Calculated properties

Cs2TlMoCl6 (Fm-3m); r2SCAN+U+rVV10; effective mass of electrons: 1.40 m_e
triclinic C₁₃H₁₁ClN₂O₂ (P1̄); r2SCAN+rVV10; effective mass of electrons: 12.00 m_e
Tl2(SeH)I (P21/m); r2SCAN+rVV10; effective mass of electrons: 0.29 m_e
trigonal LiInAs (P3̄m1); r2SCAN; effective mass of electrons: 0.07 m_e
TlIrTeO6 (Imma); r2SCAN; effective mass of electrons: 0.77 m_e
orthorhombic NaBeCrSe₃ (Cmcm); r2SCAN; effective mass of electrons: 1.10 m_e
monoclinic GaAl₂N₃ (Cc); r2SCAN; effective mass of electrons: 0.29 m_e
triclinic AgVP₂Se₆ (P1); r2SCAN+rVV10; effective mass of electrons: 8.60 m_e
monoclinic Cs₂HPO₄·2H₂O (P2₁/c); r2SCAN; effective mass of electrons: 0.47 m_e
trigonal CeCu₂P₂ (P3̄m1); r2SCAN; effective mass of electrons: 6.00 m_e
trigonal Li₂ZnS₂ (P3m1); r2SCAN; effective mass of electrons: 0.25 m_e
TlZn3GaO6 (R3m); r2SCAN; effective mass of electrons: 0.22 m_e
trigonal NaTlSO₄ (P31c); r2SCAN; effective mass of electrons: 0.88 m_e
monoclinic C₁₄H₁₀O₅ (C2/c); r2SCAN+rVV10; effective mass of electrons: 5.00 m_e
monoclinic CaGeO₃ (C2/c); r2SCAN; effective mass of electrons: 0.46 m_e
triclinic C₁₉H₁₅FO₂ (P1̄); r2SCAN+rVV10; effective mass of electrons: 41.00 m_e